DFT results

[TASK on r2SCAN geometries] Hf-doped GaAs (F-43m, 6.25% of Ga sites substituted, 1.4×10²¹ cm⁻³), regularly spaced neutral dopants, constrained to the pristine r2SCAN cell, no SO coupling (remark: not checked against measurements): mean energy of the lowest minority-spin Hf d level in the conduction band above the valence band edge = 2.73 eV, bottom edge of the lowest Hf d level (minority spin) in the CB relative to the VBM = 2.24 eV, top of the lowest spin-minority Hf d-derived band in the CB, measured from the VBM = 3.18 eV, occupation of the lowest minority-spin Hf d level in the conduction band = 0.0 %, Hf character of the lowest minority spin Hf d-derived conduction-band level = 37 %